r2SCAN predicts that BaNb2O6 (C2/m) has a static k value of 16.3. Experimentally, BaNb2O6 (hexagonal) has a static permittivity of 42 (ceramic, microwave frequency).

r2SCAN predicts that CsVCl6 (R-3) (remark: doubtful) has a static k value of 10.2.

r2SCAN predicts that Ga3AlP2As2 (R3m) (+3% biaxial strain in the (11-20) plane) (remark: doubtful) has a static k value of 12.4.

r2SCAN gives monoclinic Li2AlIrO4 (P2/m) a static k value of 17.4.

PBEsol gives Na2ZnGeTe4 (I-4) (remark: doubtful) a static k value of 12.0.

N12 predicts that hexagonal AuRhO2 (P63/mmc) (remark: doubtful) has a static k value of 15.1.

PBEsol gives cubic LiYPdGe (F-43m) (remark: doubtful) a static k value of 26.5.

PBEsol predicts that rhombohedral CaMgTi2O6 (R3) has a static k value of 19.3.

PBEsol predicts that tetragonal HfZr2PbO8 (I-42m) has a static k value of 67.0.

r2SCAN gives monoclinic LuBS3 (C2/m) a static k value of 13.8.

r²SCAN+D3(BJ)-ATM gives Sc2CdO4 (R3m) a static k value of 18.5.

PBEsol predicts that YNbO4 (P2/c) has a static k value of 17.1.

PBEsol predicts that orthorhombic Cs2Li4Br3Cl3 (I222) has a static k value of 6.1.

PBEsol predicts that monoclinic AgAlSe2O8 (C2/m) has a static k value of 9.5.

r2SCAN predicts that scheelite-type LuVO4 (I41/a) (+1.2% biaxial strain in the (110) plane) has a static k value of 16.4.

PBEsol gives orthorhombic Al2SiO5 (Cmcm) a static k value of 11.2. In experiments on Al2SiO5 (sillimanite, Pnma), the static permittivity is 11 (at 1 MHz).

r2SCAN gives rhombohedral Al6WO12 (R-3) (at 6 GPa) a static k value of 18.7.

PBEsol predicts that orthorhombic HfSi2GeO8 (Cmmm) has a static k value of 17.9.

r2SCAN gives wurtzite CdSe (+1.5% uniaxial strain along [11-20]) (remark: doubtful) a static k value of 9.9. Measurements on unstrained CdSe (P63mc) find a static permittivity of 10 (labelled high frequency).

r2SCAN predicts that geikielite (MgTiO3) (R-3) (+1% biaxial strain in the (11-20) plane) has a static k value of 18.5. Experimentally, unstrained MgTiO3 (R-3) has a static permittivity of 17.5 (298 K).

PBEsol gives LiNbO3-type ZnGeO3 (R3c) (+3.6% shear strain between [1-100] and [11-20]) a static k value of 19.1.

LDA gives trigonal CaSnF6 (P312) a static k value of 5.8.

PBEsol gives Mg2GeSiSb4 (I-4) (remark: doubtful) a static k value of 16.5.

r²SCAN+D4 gives trigonal MgZn5O6 (P-3m1) (+1% uniaxial strain along [0001]) a static k value of 20.9.

r2SCAN predicts that RbNa2LaI6 (R3) has a static k value of 6.5.

PBEsol gives rhombohedral BeHgZn3S5 (R3m) (remark: doubtful) a static k value of 10.9.

PBEsol predicts that monoclinic Ca3NF3 (P21/m) has a static k value of 11.6.

r2SCAN gives triclinic BiSb3Nb4O16 (P1) a static k value of 29.4.

PBEsol predicts that Be2ZnCdSe4 (Pc) has a static k value of 9.5.

r2SCAN predicts that NaLi3Sr2Se4 (Cm) has a static k value of 9.3.

PBEsol gives Be2PN3 (Cmc21) (at 5 GPa) a static k value of 8.7.

PBEsol gives triclinic BiSb5WO12 (P1) a static k value of 28.1.